1. hydroxylated m-HfO2(-111) (2.3 terminal OH nm⁻², 2.3 bridging OH nm⁻²), reaction O-H* + O-Ga(OH)2* → (O)2Ga(OH)* + H2O (condensation; following O-H* + GaMe3 → O-GaMe2* + CH4 and then O-GaMe2* + H2O → O-GaMe(OH)* + CH4 and then O-GaMe(OH)* + H2O → O-Ga(OH)2* + CH4; the grafted Ga is bonded to one O and one OH of the surface), 1.31 nm² cell: r2SCAN+rVV10 E_ZPE(TS) − E_ZPE(initial state) -0.08 eV, ΔE_ZPE of the reaction, with the products at infinite separation -0.08 eV
2. aqueous cleavage of the B-O bond of BF2-OSi(OH)3 (a cluster model of borosilicate glass) by OH⁻ with N(CH3)4⁺, 3 further explicit waters, etchant at 1 mol/L, its parts already together, associative path: r2SCAN-D4/SMD//B3LYP-D4 (remark: this method missed its lab check) Gibbs energy of activation at 25 °C taken as the largest increase from the reactants or any preceding minimum 85.6 kJ mol⁻¹, decadic logarithm of the Eyring–Polanyi rate per bond in s⁻¹ at 25 °C with the pre-formed etchant complex at 1 mol dm⁻³ -2.2
3. hydroxylated (111) surface of bixbyite-type In2O3 with a bridging OH coverage of 3.4 nm⁻², surface In atom (bonded to 5 O, and to N of the adsorbate; 1.6 Å below the adsorbate-free surface's top heavy atom) beside the adsorbed product of the step O-H* + SiH(NMe2)3 → O-SiH(NMe2)2* + HNMe2, coverage 0.56 per nm²: r2SCAN+rVV10 (remark: the product may have lower forms) smallest bond length d(In–O) 2.12 Å, longest In–O bond 2.27 Å, In–N bond length to the adsorbate 2.44 Å
4. gaseous La(NH2)(NMe2)2, name: amidobis(dimethylamido)lanthanum: G0W0@ωB97X-D3(BJ)//ωB97X-D3(BJ) (remark: not checked against measurements) electron binding energy of occupied level 1, numbered downward from the highest with degenerate levels taken together 7.4 eV, electron binding energy of occupied level 2, numbered downward from the highest with degenerate levels taken together 7.8 eV, electron binding energy of occupied level 3, numbered downward from the highest with degenerate levels taken together 8.5 eV, electron binding energy of occupied level 4, numbered downward from the highest with degenerate levels taken together 9.8 eV, electron binding energy of occupied level 5, numbered downward from the highest with degenerate levels taken together 11.0 eV, electron binding energy of occupied level 6, numbered downward from the highest with degenerate levels taken together 12.6 eV
5. hydroxylated m-ZrO2(001) at a bridging OH coverage of 7.5 nm⁻², surface O atom (bonded to 2 Zr, and to Hf of the adsorbate; 0.3 Å below the adsorbate-free surface's top heavy atom) beside the adsorbed product of the step O-Hf(NEtMe)3* + H2O → O-Hf(NEtMe)2(OH)* + HNEtMe (earlier: Hf(NEtMe)4 binds at O-H and loses NEtMe as HNEtMe), coverage 0.93 per nm²: PBEsol ΔSCF on r2SCAN+rVV10 geometries (remark: its lab check passed, but had no case like this; the product may have lower forms) binding energy E_b of the oxygen 1s level with respect to the vacuum level of the surface without adsorbates (calibrated to one measured line) 535.17 eV, ΔE_B(O 1s) relative to the substrate line 0.04 eV
6. second transition state in the aqueous oxidation of the Si-Ge bond of SiH2(OH)-GeH3 (a cluster model of SiGe) by peracetic acid with HF, 3 further explicit waters, etchant at 1 mol/L, its parts already together, multistep oxidation; at this point: Si-O forms and H transfer: ωB97M-V/SMD//B3LYP-D4 Wiberg bond index of the Si–Ge bond to the leaving group 0.88, IAO net charge q(Si) of the central atom 0.97 e, q_IAO(leaving Ge) 0.15 e, WBI(Si–O, forming) 0.22
7. alpha-Al2O3 (R-3c), Cl on O's site next to Si on Al's site, charge +1, spin 1/2, about C1 symmetry, nucleus: O with 1 Si at 1.72 Å and 3 Al at 1.89 to 2.15 Å, 1.72 Å from the atom with the most spin: HSE06 (remark: this charge is never the stable one) isotropic ¹⁷O hyperfine constant A_iso -66.8 MHz, ¹⁷O dipolar hyperfine coupling T (A∥ = a_iso + 2T) -6.97 MHz, site spin magnetisation (Voronoi-cell integration) 0.044 electrons, net s-electron spin within the atom's projector augmented-wave sphere 0.007 electrons, atomic p spin population ρ_p (PAW sphere) 0.029 electrons
8. Ru(0001)-(2×2)-O (hcp hollow, 1/4 ML), band of the O-C stretch of CH3 bonded to O (one mode per cell) at the reacting site after the step MeOH → OMe* + H* (MeOH dissociates at a bond to H), 1.0 nm² cell: rev-vdW-DF2 (remark: the product may have lower forms) d_avg of the bonds involved in the stretching mode 1.436 Å
9. hydrolysis of the Si–O bond in the SiO2 cluster model Si(OSiH3)(OH)2-OSiH3 by H2O in aqueous solution, 4 further explicit waters, in pure water, associative path: r2SCAN-D4/SMD//B3LYP-D4 (remark: this method missed its lab check; in ωB97M-V/SMD it lies below a neighboring minimum, so is no barrier from that side) G(TS3, H transfer) − G(isolated reactants) at 25 °C 62.8 kJ mol⁻¹
10. one N atom on free-standing monolayer h-BN with a 21.8° tilt boundary of pentagons and heptagons, with B-B bonds, the relaxed defect's two sides differ, and one is called the upper, where it lands from above: HSE06-D3(BJ) on r2SCAN+rVV10 geometries total spin moment M_s 1 Bohr magnetons
11. interstitial O near the Si(111)/SiO2 interface, 0.6 Å into the Si from interface 1, bonded to 2 Si at charge 0, bonded to 2 Si at charge -2: HSE06 (remark: one site in one model; one charge is only metastable; its rebonding leaves an atom further out short of a bond; this method missed its lab check; includes rebonding) offset ΔQ of the potential energy minima in the configuration coordinate diagram, 0/-1 13.0 amu^½ Å
12. splitting of the Si(OH)-Si bond by NH2O⁻ at a (111)-type corner atom of a water-solvated ten-atom silicon cage with dangling bonds saturated by hydrogen, 3 further explicit waters, etchant at 1 mol/L, associative path: r2SCAN-D4/SMD//B3LYP-D4 (remark: this method missed its lab check; the change with temperature is unreliable) log10 of the reaction rate per bond in 1/s from the Eyring equation at 80 °C with 1 M etchant 5.6
13. isolated C atom adsorbed on the basal plane of single-layer 1T-HfS2: r2SCAN+rVV10 (remark: this method missed its lab check on barriers; the adatom is metastable, as it's lower once it enters or rearranges the surface; it may sink or react before it hops; assumes that the spin changes freely along the path) E_a for hopping along the fast-diffusion direction 1.682 eV
14. SiH4* → SiH3* + H* step on Co/Si-terminated CoSi(100) carrying 1.3 preadsorbed N,N'-diisopropylacetamidinate (iPr-amd) ligands per nm², 1.56 nm² cell, iPr-amd: N,N'-diisopropylacetamidinate: harmonic transition-state theory on rev-vdW-DF2 (remark: this method missed its lab check on clean surfaces' barriers; it may split as it lands; the saddle has no imaginary mode on a rigid slab; the saddle is mainly another motion than the bond's breaking) log10 of the forward rate constant in s⁻¹ at 200 °C 12.2, log10 of the forward rate constant in s⁻¹ at 300 °C 12.2, log10 of the forward rate constant in s⁻¹ at 400 °C 12.3
15. 3C-SiC (F-43m) with S on 3.12% of the Si sites (1.5×10²¹ cm⁻³), periodic array of neutral dopants, at the undoped r2SCAN lattice, site symmetry 3m, no spin-orbit coupling: r2SCAN (remark: not checked against measurements) conduction band velocity renormalization v/v_undoped at the nominal Fermi level for one electron per dopant (corrected for Brillouin-zone folding) 0.83, fraction of spectral weight remaining in the unfolded conduction band at the one-electron-per-dopant filling level 60 %, S-projected weight of the conduction band at the E_F expected for one electron per dopant 12 %, contribution of the replaced host atom to the conduction band before doping, at the Fermi level for one electron per dopant 2.3 %
16. beta-Ga2O3 (C2/m), Fe on Ga's site next to S on O's site, charge 0, spin 5/2, on the O site with 3 Ga at a mean 1.91 Å and the Ga site with 6 O at a mean 2.00 Å, about C1 symmetry, nucleus: O with 2 Ga at 1.83 to 1.93 Å and 1 Fe at 1.97 Å, 1.97 Å from the atom with the most spin: DD-PBE0 on HSE06 geometries isotropic ¹⁷O hyperfine constant A_iso -15.1 MHz, ¹⁷O dipolar hyperfine coupling T (A∥ = a_iso + 2T) -2.73 MHz, electric quadrupole interaction constant eQV_zz/h of O-17 4.40 MHz, site spin magnetisation (Voronoi-cell integration) 0.133 electrons
17. GaN(0001), with three Cl for every four top Ga atoms, etch step *GaCl + HF(g) → *GaCl-F + H (on 1 N) (HF splitting its H-F bond), at a site where one Ga atom starts bonded to N at 1.94, N at 1.95, N at 1.97, Cl at 2.17 Å, 1.05 nm² cell: ωB97M-V//r2SCAN+rVV10 (remark: not checked against measurements; a barrierless path may exist; a higher saddle may lie on the way; the polar slab has an unscreened field; the saddle covers only a later part of the step; the saddle covers only part of the step) E_b,rev 0.66 eV
18. amorphous 2:1:2 indium-gallium-zinc oxide, O atom (bonded to 1 In and 3 Zn; 3.64 Å from the defect) at an O vacancy holding one H (charge +1; as H on metal; the missing O was bonded to 2 Ga and 1 Zn; nearest metals Ga at 1.7 Å, Zn at 2.1 Å, Ga at 2.8 Å, Zn at 2.9 Å and In at 3.4 Å): HSE06 on r2SCAN geometries (remark: such values missed their lab check; a learned potential made the glass; includes a lasting rearrangement of the glass) electric quadrupole coupling constant C_Q of the O-17 nucleus 2.58 MHz
19. Ge(100)-(2×1), with one F on each dimer atom, etch step (*Ge)GeF3 + F2(g) → *GeF + GeF4(g) (F2 breaking the last Ge-Ge back bond; once the site has reacted with 2 F2), 1.28 nm² cell: r2SCAN+rVV10 (remark: may include the relief of strain in an etched pit) post-reaction outward dipole of the simulation cell minus that of the pre-reaction surface (any gas-phase product excluded) 0.11 e Å
20. zinc-blende GaAs (F-43m), Mg on Ga's site next to O on As's site, in its lowest form at each charge: DD-r2SCAN (-/2-) thermodynamic transition level above the valence band edge 1.26 eV, pressure dependence of the (-1/-2) level above E_V, d(E_T − E_V)/dP -10 meV/GPa, d(E_C − E_T)/dp, -1/-2 level 123 meV/GPa
21. gas-phase dissociative electron attachment e⁻ + Ni(OH)(iPr-amd) → Ni(OH) + iPr-amd⁻, iPr-amd: N,N'-diisopropylacetamidinato: B2GP-PLYP-D3(BJ)//ωB97X-D3(BJ) (remark: not checked against measurements; spin-contaminated; an electronic state is unsure) 0 K thermochemical threshold energy 2.32 eV
22. Ni2AuSn4 (R-3m, #166): HSE06 (remark: not checked against measurements) total Fermi surface area, summed over both spins 24.1 Å⁻², v_F (Fermi-surface average) 10.8 ×10⁵ m/s, electronic density of states at the Fermi energy, N(E_F) 0.303 states/(eV atom)
23. HfO2/SiO2 on (001) Si0.75Ge0.25 coherently strained to silicon, Si atom (bonded to 1 H at 1.48 Å, 2 Si at 2.32 to 2.33 Å and 1 Ge at 2.38 Å; bonded to the added H; 1.6 Å into the Si0.75Ge0.25 from the Si0.75Ge0.25/SiO2 interface at the channel's upper face) at a Si vacancy with added 2 H (charge -1; spin moment 1 μB; 2.5 Å into the Si0.75Ge0.25 from the Si0.75Ge0.25/SiO2 interface at the channel's upper face) in a stack: HSE06 (remark: one small model of the interface; the alloy is an ordered stand-in) IAO-derived net atomic charge q(Si) in the ground state 0.04 e
24. transition state of the gas-phase oxygen transfer Cu(hfac) + N2O → CuO(hfac) + N2, singlet path; hfac: hexafluoroacetylacetonate: ωB97X-D3(BJ) (remark: spin-contaminated) N-O distance (breaking bond) 1.51 Å, Mayer bond order (MBO) of the N–O bond being broken 0.64, incipient Cu–O bond distance 1.79 Å, MBO(Cu···O) for the bond being formed 0.94